Compound & System & Method & Remark & ΔE$_{seg}$ (bulk Al substitutional reference, negative = exothermic segregation) [eV] \\
\hline
Si at the Σ5 (210)[001] symmetric tilt grain boundary in fcc Al & most stable interstitial site, one solute atom per 0.89 nm² & r²SCAN & this method missed its lab check & -0.31 \\